Computed values

orthorhombic SnZnN$_2$ in Pna2$_1$, no. 33, on the lattice of ZnGeN2
functional: GGA-PBEsol
hole mass (harmonic mean over directions): 0.251 m_e

trigonal FeMgRbCsH$_6$ in P3m1, no. 156
functional: LDA
remark: doubtful
hole mass (harmonic mean over directions): 7.931 m_e

tetragonal Al$_2$GaIn$_2$As$_5$ in I$\bar{4}$m2, no. 119
functional: GGA-PBEsol
hole mass (harmonic mean over directions): 0.096 m_e
shear modulus (Hill average): 33.73 GPa
Young's modulus (Hill average): 86.17 GPa
elastic constant C11: 117.1 GPa
elastic constant C12: 27.49 GPa

triclinic C$_2$H$_7$N$_3$O$_2$ in P$\bar{1}$, no. 2
functional: LDA
hole mass (harmonic mean over directions): 3.593 m_e

rhombohedral SnMgPb$_2$S$_4$ in R$\bar{3}$m, no. 166
functional: r²SCAN
hole mass (harmonic mean over directions): 0.210 m_e

trigonal NiKO$_6$I in P312, no. 149, +1.2% uniaxial strain along [0001]
functional: r²SCAN
remark: doubtful
hole mass (harmonic mean over directions): 4.385 m_e

sulvanite VCu$_3$S$_4$ in P$\bar{4}$3m, no. 215
functional: optB88-vdW
hole mass (harmonic mean over directions): 0.721 m_e

tetragonal GaAlAg$_2$S$_4$ in I$\bar{4}$2m, no. 121
functional: r²SCAN
hole mass (harmonic mean over directions): 0.538 m_e
shear modulus (Hill average): 21.96 GPa
Young's modulus (Hill average): 59.67 GPa
elastic constant C11: 83.95 GPa
elastic constant C12: 63.87 GPa

cubic Na$_2$CsP in Fm$\bar{3}$m, no. 225
functional: PBEsol+D3
hole mass (harmonic mean over directions): 0.288 m_e
elastic constant C11: 45.33 GPa
elastic constant C12: 10.71 GPa
elastic constant C44: -2.54 GPa

orthorhombic KCsS in Pnma, no. 62, on the lattice of RbKS
functional: r²SCAN
remark: doubtful
hole mass (harmonic mean over directions): 1.571 m_e

tetragonal Ca$_2$Cs$_2$AsSb in P4mm, no. 99, on the lattice of Cs2Sr2AsSb
functional: PBEsol+D3(BJ)+U+SOC
remark: doubtful
hole mass (harmonic mean over directions): 1.239 m_e

C34H22S4 in C2/m, at 0.5 GPa
functional: SCC-DFTB+LJ (tight binding)
remark: doubtful
hole mass (harmonic mean over directions): 3.550 m_e